Simulation summary

According to r2SCAN, HfTi8 in No. 139 has an electric field gradient Vzz at Hf of -1.86 ×10²¹ V/m², a hafnium electric field gradient (EFG) asymmetry parameter of 0.00, a Hf NQCC (absolute value) of 152 MHz and a Hf NQR frequency ν_NQR (highest line) of 32.5 MHz. According to r2SCAN, MnPt14Cu in No. 123 has an absolute value of the spin moment μS at the Mn site (SOC included) of 4.02 μB. According to r2SCAN, Pd9CuSb2 in No. 123 has an elastic constant C11 of 205 GPa, an elastic constant C12 of 149 GPa, an elastic constant C13 of 146 GPa, an elastic constant C33 of 200 GPa, an elastic constant C44 of 69.3 GPa and an elastic constant C66 of 59.5 GPa. At the r2SCAN+rVV10 level, SrBr2 in P4/n shows a K/G of 1.89, a P-wave velocity VP of 3.31 km s⁻¹, a speed of sound (transverse waves) of 1.84 km s⁻¹, a mean acoustic wave velocity of 2.05 km s⁻¹, a Debye temperature of 193 K and a minimum lattice thermal conductivity of 0.39 W m-1 K-1.